Calculated properties

We ran vdW-DF2 on a (010) slab of monoclinic Br2 Cl3 Tl5 (space group C2/m) (8.8 Å thin film) (remark: doubtful: it includes the strain energy of another functional's geometry) and found that its surface energy is 0.22 J/m². When a (100) slab of monoclinic LaCu$_{3}$P$_{2}$ (lanthanum copper phosphide) (space group C2/m) (6.6 Å thin film) is calculated with r2SCAN, the surface energy is 1.47 J/m². When a (110) slab of tetragonal intermetallic Hf$_{5}$Fe$_{4}$Ga (space group P4/mmm) (8.8 Å thin film) is calculated with PET-OMat-S (machine-learned potential), the surface energy is 1.88 J/m². We ran LDA on a (11$\bar{2}$0) slab of rhombohedral Ag1 O1 Se1 Y1 (space group R$\bar{3}$m) (9.9 Å thin film) (remark: doubtful: it includes the strain energy of another functional's geometry) and found that its surface energy is 0.80 J/m². We ran PET-OMAD-S (machine-learned potential) on the (10-10) surface of Ta2RuN3 (space group P-62m) (17.7 Å film) and found that its surface energy is 3.14 J/m². We ran PBEsol on a (110) slab of tetragonal intermetallic Mn$_{2}$Fe$_{3}$Pt$_{2}$Ni$_{3}$ (space group P4mm) (5.5 Å thin film) (remark: not the ground state) and found that its surface energy is 2.31 J/m². When a (010) slab of monoclinic Ba$_{2}$CaTaO$_{6}$ (barium calcium tantalum oxide) (space group C2/m) (11.9 Å thin film) is calculated with HSE06 (remark: doubtful: it includes the strain energy of another functional's geometry), the surface energy is 0.96 J/m². We ran r2SCAN on a (110) slab of alpha-PbO2-type SnO$_{2}$ (space group Pbcn) (7.3 Å thin film) and found that its surface energy is 1.43 J/m². We ran PBEsol on the (110) surface of Ta3V2C5 (space group I4/mmm) (8.7 Å film) and found that its surface energy is 1.64 J/m². We ran HISS on a (10$\bar{1}$0) slab of trigonal intermetallic FeCoNi$_{2}$ (space group P$\bar{3}$m1) (4.3 Å thin film) (remark: doubtful: it includes the strain energy of another functional's geometry) and found that its surface energy is 1.33 J/m². When a (010) slab of orthorhombic SrZrSe$_{3}$ (strontium zirconium selenide) (space group Pnma) (7.9 Å thin film) is calculated with r²SCAN+D3(BJ) (remark: doubtful: it includes the strain energy of another functional's geometry), the surface energy is 0.73 J/m². When a (010) slab of orthorhombic intermetallic Fe$_{5}$NiAl$_{6}$ (space group Cmmm) (12.1 Å thin film) is calculated with PBEsol, the surface energy is 2.34 J/m². We ran PBEsol on a (101) slab of tetragonal Hf$_{2}$Ge (hafnium germanide) (space group I4/mcm) (10.2 Å thin film) and found that its surface energy is 2.20 J/m². We ran PBEsol on a (110) slab of half-Heusler TaIrGe (8.4 Å thin film) and found that its surface energy is 2.61 J/m². We ran r²SCAN+SOC on a (11$\bar{2}$0) slab of trigonal Hg1 S3 Te1 Zn3 (space group P3m1) (8.0 Å thin film) (remark: doubtful: it includes the strain energy of another functional's geometry) and found that its surface energy is 0.22 J/m². We ran r²SCAN+SOC on a (001) slab of cubic intermetallic MoPd$_{12}$ (space group Im$\bar{3}$) (3.7 Å thin film) (remark: doubtful: it includes the strain energy of another functional's geometry) and found that its surface energy is 1.88 J/m².